DFT results

| crystal | symmetry | functional | result |
|---|---|---|---|
| Y2ZnGa3 | Imm2 | r2SCAN | main component Vzz of the EFG tensor at Y -0.89 ×10²¹ V/m²; quadrupole asymmetry parameter for yttrium 0.02; main component Vzz of the EFG tensor at Zn 5.75 ×10²¹ V/m²; quadrupole asymmetry parameter for zinc 0.08; Zn quadrupolar coupling constant CQ (absolute value) 17.0 MHz; highest nuclear quadrupole resonance frequency of zinc 5.08 MHz |
| C8H5Cl2NO | P2_1/c | r²SCAN+rVV10 | main component Vzz of the EFG tensor at O -13.4 ×10²¹ V/m²; quadrupole asymmetry parameter for oxygen 0.28; O quadrupolar coupling constant CQ (absolute value) 8.32 MHz; highest nuclear quadrupole resonance frequency of oxygen 2.46 MHz; main component Vzz of the EFG tensor at N -6.39 ×10²¹ V/m²; quadrupole asymmetry parameter for nitrogen 0.36 |
| K2CoSe2 | Ibam | r²SCAN+rVV10 | main component Vzz of the EFG tensor at K -1.07 ×10²¹ V/m²; quadrupole asymmetry parameter for potassium 0.56; K quadrupolar coupling constant CQ (absolute value) 1.57 MHz; highest nuclear quadrupole resonance frequency of potassium 0.823 MHz; main component Vzz of the EFG tensor at Co -1.16 ×10²¹ V/m²; quadrupole asymmetry parameter for cobalt 0.94 |
| Sc6As2P3Te | C2/m | r2SCAN | main component Vzz of the EFG tensor at As 0.21 ×10²¹ V/m²; quadrupole asymmetry parameter for arsenic 0.10; As quadrupolar coupling constant CQ (absolute value) 1.54 MHz; highest nuclear quadrupole resonance frequency of arsenic 0.772 MHz; main component Vzz of the EFG tensor at Te 1.80 ×10²¹ V/m²; quadrupole asymmetry parameter for tellurium 0.34 |